DFT results

r2SCAN+D4 gives beta-HfNCl a lowest hole effective mass in any crystal direction of 0.94 m_0, a hole effective mass in the heaviest direction of 1.65 m_0, an energy separation to the next band at the valence band maximum of 1.55 eV and an average in-plane hole effective mass of 1.65 m_0.
a calculation of effective masses (r2SCAN on HSE06's structure, without spin-orbit coupling) gives TlKO₂ (R3̄m) a lowest hole effective mass in any crystal direction of 1.52 m_0, a hole effective mass in the heaviest direction of 5.90 m_0, an energy separation to the next band at the valence band maximum of 0.00 eV, a smallest splitting between the lowest and next conduction bands near the conduction band minimum of 4.39 eV and a minimum splitting between the top two valence bands near the VBM of 0.00 eV.